Calculated properties

1. a-Si<sub>3</sub>N<sub>4</sub> with 4.3 NH<sub>2</sub>/nm² and 4.3 NH/nm², reaction Mo(CO)6 → MoC6O6(NH2)* (in which the surface's Si-N bond parts, with what it took from the surface in brackets) at a full inhibitor layer of acetylacetone (enol) (bound by Hacac + NH2* → C5H7O2* + NH3; 3.4 per nm²), 1.16 nm² surface unit cell, gas-phase pressure of 10 Pa: transition-state theory on r2SCAN+rVV10 (remark: not checked against measurements; from a constrained structure, not a true saddle; its edge-sharing tetrahedra may be unusually reactive; one patch of a glass that a learned potential made; the slab has a lower form; with estimated vibrations) log10 of the frequency factor for reaction of the adsorbed molecule in s⁻¹ at 250 °C 12.2, log10 of the first-order rate constant for reaction of the adsorbed species, in s⁻¹, at 250 °C -29.9
2. bare W(110) surface, reaction Hf(OtBu)4 → Hf(OtBu)3* + OtBu* (Hf(OtBu)4 = tetrakis(tert-butoxo)hafnium) at a full inhibitor layer of butanethiol (bound by BuSH → C4H9* + S* + ½ H2; 2.7 per nm²), 1.48 nm² surface unit cell, gas-phase pressure of 10 Pa: transition-state theory on r2SCAN+rVV10 (remark: not checked against measurements; the inhibitors move aside, over an unknown barrier; with estimated vibrations) log10 of the frequency factor for reaction of the adsorbed molecule in s⁻¹ at 250 °C 9.8, log10 of the first-order rate constant for reaction of the adsorbed species, in s⁻¹, at 250 °C -20.9
3. bare Ru(0001) surface, reaction Ru(dmbd)(CO)3 → Ru(dmbd)(CO)2* + CO* (Ru(dmbd)(CO)3 = tricarbonyl(2,3-dimethylbutadiene)ruthenium) at a full inhibitor layer of pyridine (bound by pyridine → pyridine*; 2.5 per nm²), 1.57 nm² surface unit cell, gas-phase pressure of 10 Pa: transition-state theory on r2SCAN+rVV10 (remark: not checked against measurements; from a constrained structure, not a true saddle; other bonds change too; the inhibitors move aside, over an unknown barrier; the rate leaves out the wait in a deeper state, so may be far too fast; the top may be a constrained point on the way into the layer; with estimated vibrations) log10 of the frequency factor for reaction of the adsorbed molecule in s⁻¹ at 250 °C 12.1, log10 of the first-order rate constant for reaction of the adsorbed species, in s⁻¹, at 250 °C -6.8
4. amorphous SiO2 with 4.1 OH per nm², reaction O-[C3H9Si]* + Ta(NMe2)5 → O-Ta(NMe2)4* + [C3H9Si]NMe2 (Ta(NMe2)5 = pentakis(dimethylamido)tantalum) at a full inhibitor layer of (dimethylamino)trimethylsilane (bound by SiMe3(NMe2) + H* → SiC3H9* + C2H7N; 2.8 per nm²), 1.45 nm² cell, gas at 10 Pa: transition-state theory on r2SCAN+rVV10 (remark: not checked against measurements; from a constrained structure, not a true saddle; one patch of a glass that a learned potential made; the slab has a lower form; with estimated vibrations) log10 of the frequency factor for reaction of the adsorbed molecule in s⁻¹ at 250 °C 12.7, log10 of the first-order rate constant for reaction of the adsorbed species, in s⁻¹, at 250 °C -21.4
5. a-Al<sub>2</sub>O<sub>3</sub> with an OH site density of 7.2 sites/nm², reaction HBpin → B(pin)* + H* (HBpin = pinacolborane), 1.11 nm² surface unit cell, gas-phase pressure of 10 Pa: transition-state theory on r2SCAN+rVV10 (remark: this method missed its lab check on sticking probabilities; includes a surface proton's move; one patch of a glass that a learned potential made; the slab has a lower form; with estimated vibrations) log10 of the frequency factor for reaction of the adsorbed molecule in s⁻¹ at 250 °C 12.6, log10 of the first-order rate constant for reaction of the adsorbed species, in s⁻¹, at 250 °C 4.5